Simulation summary

ordered Ba0.5Sr0.5Ge2 (Immm) was studied in r2SCAN, where its mean interband ε2 from 800 to 2500 nm equals 24.
Within r2SCAN, Cu2IrZr (I4/mmm) is found to have a mean interband ε2 from 800 to 2500 nm of 12.
CGe2Nb2Y2 (I4/mmm) was studied in r2SCAN, where its mean interband ε2 from 800 to 2500 nm equals 28.
AlGaPt4Sc2 (P-3m1) was studied in r2SCAN, where its mean interband ε2 from 800 to 2500 nm equals 34.
Y2FeAuC (P4/mmm) was studied in r2SCAN, where its mean interband ε2 from 800 to 2500 nm equals 22.
ScPd5Si (P4/mmm) was studied in r2SCAN, where its mean interband ε2 from 800 to 2500 nm equals 15.
GaGe3Zr4 (Pm) was studied in r2SCAN, where its mean interband ε2 from 800 to 2500 nm equals 29.
La4S2SeSi (P2/m) was studied in r²SCAN+rVV10, where its mean interband ε2 from 800 to 2500 nm equals 5.3.